DFT results

Task: estimate the hybrid DFT (HSE06) result for a (10-10) film of BaGa5 (about 8 Å thick, with Pt for the outermost Ga) (remark: doubtful).
Answer: density of states within about 0.2 eV of the Fermi level 0.352 states/eV per atom

Task: estimate the hybrid DFT (HSE06) result for the Ta2Pd4Au3 (1 0 0) surface in C2/m (film 8.4 angstroms in thickness).
Answer: density of states within about 0.2 eV of the Fermi level 0.287 states/eV per atom

Task: estimate the hybrid DFT (HSE06) result for the CaRhCoP2 (1 0 0) surface in I-4m2 (film 5.8 angstroms in thickness).
Answer: density of states within about 0.2 eV of the Fermi level 0.176 states/eV per atom and largest spin moment on one atom 1.290 μB

Q: What does hybrid DFT (HSE06) give for Y3Cu2Al in P4/mmm?
A: The density of states within about 0.2 eV of the Fermi level is 0.487 states/eV per atom.

Q: What does DFT-PBEsol give for the Pt3Ni (1 0 0) surface in I4/mmm (film 3.8 angstroms in thickness) (remark: doubtful)?
A: The density of states within about 0.2 eV of the Fermi level is 1.603 states/eV per atom.

Task: estimate the HSEsol result for the Sc4Ru3Ga (10-10) surface in R-3m (film 5.2 angstroms in thickness).
Answer: density of states within about 0.2 eV of the Fermi level 0.389 states/eV per atom

Task: estimate the DFT-PBEsol result for the Ta2RuN3 (10-10) surface in P-62m (film 8.9 angstroms in thickness).
Answer: density of states within about 0.2 eV of the Fermi level 0.649 states/eV per atom

Task: estimate the DFT (r2SCAN) result for the Ta8Pd (1 0 0) surface in I4/mmm (film 14.4 angstroms in thickness).
Answer: density of states within about 0.2 eV of the Fermi level 0.927 states/eV per atom

Q: What does DFT (r2SCAN) give for Ag8Cu in P-31m?
A: The density of states within about 0.2 eV of the Fermi level is 0.233 states/eV per atom.

Task: estimate the hybrid DFT (HSE06) result for the Ag4Cu (1 1 0) surface in P4/mmm (film 8.0 angstroms in thickness) (remark: doubtful).
Answer: density of states within about 0.2 eV of the Fermi level 0.228 states/eV per atom

Q: What does DFT-PBEsol give for a slab model of the (010) surface of Cr2B (approximately 7 Å thick)?
A: The density of states within about 0.2 eV of the Fermi level is 1.136 states/eV per atom.

Task: estimate the DFT (r2SCAN) result for the ScRhAu2 (1 0 0) surface in I4/mmm (film 5.8 angstroms in thickness) (remark: doubtful).
Answer: density of states within about 0.2 eV of the Fermi level 0.732 states/eV per atom

Task: estimate the hybrid DFT (HSE06) result for SrIrGe3 in I4mm.
Answer: density of states within about 0.2 eV of the Fermi level 0.286 states/eV per atom

Task: estimate the HSE12s result for the Ti3CN2 (1 0 0) surface in P4/nmm (film 6.0 angstroms in thickness).
Answer: density of states within about 0.2 eV of the Fermi level 0.379 states/eV per atom

Q: What does r2SCAN+rVV10 give for the TaNi4Ga (0 1 0) surface in C2/m (film 3.9 angstroms in thickness)?
A: The density of states within about 0.2 eV of the Fermi level is 1.223 states/eV per atom.

Q: What does r2SCAN+rVV10 give for the (001) surface of ScNi8P2 in C2/m (6.7 Å film)?
A: The density of states within about 0.2 eV of the Fermi level is 0.612 states/eV per atom.